compound, case, theory, remark, result
HgIn(011̄2) on a rhombohedral Ga₂O₃(011̄2) substrate, -, r2SCAN+rVV10, this method failed a lab check: work of separation, ideal work of separation (W_sep) 0.82 J/m²
TiRh₃/ZnO(101̄0), -, r2SCAN, -, energy per unit interface area -0.33 J/m²
film of a-Ta₀.₇B₀.₃O₂.₂ on 4H-SiC, -, dielectric-dependent PBE0, a learned potential made the glass, calculated E_g of the dielectric 6.003 eV
NbSe₃(101̄)/trigonal La₂O₃(0001) contact, -, r2SCAN+rVV10 with HSE06 band edges, this method failed a lab check: a barrier's change between two metals on one substrate, n-SBH 3.72 eV; p-SBH 1.56 eV
Sc2Pt on c-BN(110), -, r2SCAN, -, energy per unit interface area 1.74 J/m²
Nb3Ge on c-BN(110), -, r2SCAN, -, energy per unit interface area 3.44 J/m²
NiTe₂(0001) on a SrMg(111) substrate, -, r2SCAN+rVV10, -, shortest interfacial contact distance 2.77 Å
Fd-3m YPt2(100) on Fm-3m K2O(111), -, r2SCAN+rVV10, -, shortest interfacial contact distance 2.08 Å; dipole-induced potential shift at the interface 3.01 eV
Sc on BeTe(001), -, r2SCAN with HSE06 band edges, this method failed a lab check: a barrier's change between two contacts on one III–V crystal; this method failed a lab check: a barrier's change between two nitrides or other such compounds on Si or Ge, n-SBH 0.48 eV; p-SBH 1.93 eV
TiAl₂/CdTe(110), -, r2SCAN with HSE06 band edges, this method failed its lab check, n-SBH -0.04 eV; p-SBH 1.28 eV
AlInP₂(001) [zincblende (100)] with a La₂O₂Se(011̄1) overlayer, -, r2SCAN+rVV10 with HSE06 band edges, -, valence band offset E_v(film) − E_v(substrate) -0.73 eV; conduction band offset E_c(film) − E_c(substrate) 0.34 eV
"interfacial H interstitial, TiSi(001) on Si(111)", 1.95 x 10^14 cm^-2, HSE06, an idealized interface; the same calculation in r2SCAN failed its lab check, change in n-type Schottky barrier height (doped − undoped) -0.03 eV